Simulation summary

Pa3Ru7P4 [C2/m]
functional: r2SCAN
energy of formation: -0.92 eV/atom

K2PtS2 [Immm]
functional: r2SCAN+rVV10
energy of formation: -1.12 eV/atom

orthorhombic LaGeBi [Cmcm, #63]
functional: rev-vdW-DF2
energy of formation: -0.75 eV/atom

cubic CaPo [Fm-3m, #225]
functional: r2SCAN+rVV10
energy of formation: -1.63 eV/atom

trigonal CsNaAg2Te2 [P-3m1, #164]
functional: r2SCAN+rVV10
energy of formation: -0.70 eV/atom

CuInTe2 [I-42d]
functional: r2SCAN
energy of formation: -0.37 eV/atom
experiment: formation enthalpy = -107.1 kJ/mol

MgFeO(BO3) [Pnma]
functional: r2SCAN+U
energy of formation: -2.48 eV/atom

Li3BiS3 [R-3]
functional: HSE06
energy of formation: -1.04 eV/atom

tetragonal LaAu3In4 [P4/mmm, #123]
functional: PBEsol
energy of formation: -0.47 eV/atom

orthorhombic Bi(SeO3)Cl [P2_12_12_1, #19]
functional: r2SCAN+rVV10
energy of formation: -1.15 eV/atom

trigonal Ti3NbIn2C2 [P3m1, #156]
functional: PBEsol
energy of formation: -0.70 eV/atom

orthorhombic Sr3Ag [Pnma, #62]
functional: r2SCAN
energy of formation: -0.15 eV/atom

tetragonal Mg3ZnTe4 [I-42m, #121]
functional: r2SCAN+rVV10
energy of formation: -0.89 eV/atom

rocksalt YSb
functional: r2SCAN
energy of formation: -1.40 eV/atom
experiment: formation enthalpy = -50 kcal/mol, or -1.08 eV/atom (NaCl type)

As2Se3 [Pnma]
functional: HSE06+D3
energy of formation: -0.10 eV/atom
experiment: As2Se3 (phase not stated): formation enthalpy = -103 kJ/mol (single crystal, 298.15 K, uncertainty 21 kJ/mol, direct synthesis calorimetry)

cubic PdAs2 [Pa-3, #205]
functional: r2SCAN
energy of formation: -0.34 eV/atom

Fe3Rh [P4/mmm]
functional: r2SCAN
energy of formation: -0.15 eV/atom

cubic MgB12 [Fm-3m, #225]
functional: r2SCAN
energy of formation: -0.01 eV/atom
experiment: MgB12 (phase not stated): formation enthalpy = -221.8 kJ/mol (298 K)

CdPb2Sb2 [R-3m]
functional: r2SCAN+rVV10
energy of formation: 0.10 eV/atom

Ti3CBi [Pm-3m]
functional: r2SCAN+rVV10
energy of formation: -0.47 eV/atom

Li2BeSiO4 [Pc]
functional: r2SCAN
energy of formation: -2.83 eV/atom

tetragonal Sr2Sc2Ge2O [I4/mmm, #139]
functional: r2SCAN
energy of formation: -1.59 eV/atom

cubic La3Ga5O12 [Ia-3d, #230]
functional: HSE06+D3
energy of formation: -2.69 eV/atom

orthorhombic MnFeGaO4 [Imma, #74]
functional: r2SCAN+U
energy of formation: -1.92 eV/atom